Calculated properties

Compound; Space group; Case; Functional; Remark; Electron affinity χ [eV]
In4AlP2As3; Cm; (010)-oriented surface, t_film = 4.2 Å; HSE; -; 3.38
Mo3S2SeTe3; Cm; atomically thin sheet, 1L; r²SCAN+rVV10+SOC; doubtful; 4.25
RbCdIrCl6; P312; (11-20)-oriented surface, t_film = 6.5 Å; r²SCAN+rVV10; -; 5.32
Na2PtS2; Cmc21; (100)-oriented surface, t_film = 3.6 Å; r²SCAN; -; 2.83
AgCuO2; P21/c; (010)-oriented surface, t_film = 6.5 Å; rev-vdW-DF2; -; 5.33
MnS2; P63mc; atomically thin sheet, 1L; r²SCAN+rVV10; -; 5.42
In2Ga2BAs5; Cm; (010)-oriented surface, t_film = 7.9 Å; GGA-PBEsol; -; 4.15
Ga2AlBAs4; R3m; (11-20) surface, 7.7 Å film; sX-LDA; -; 4.29
Sb2AsS2; C2/m; atomically thin sheet, 2-layer; r²SCAN+D3(BJ); -; 3.65
SbTeBr; P3m1; atomically thin sheet, 1L; N12; doubtful; 4.75
Rb2PdO2; Cmc21; (010) surface, 11.2 Å film; WC; -; 0.62
ZnSnAsSb; Cc; (010) surface, 4.3 Å film; GGA-PBEsol; -; 4.26
NaLiZnTe2; P3m1; (11-20) surface, 8.8 Å film; HSE; -; 2.82
Li2AgAsS4; I-42m; (100)-oriented surface, t_film = 5.5 Å; HSE; -; 3.46
Ag2SnTiS4; Pmn21; (010)-oriented surface, t_film = 13.1 Å; DFT-LDA; -; 4.75
ordered Ga0.5In0.5As; Pmc21; (110)-oriented surface, t_film = 7.2 Å; HSE; -; 3.74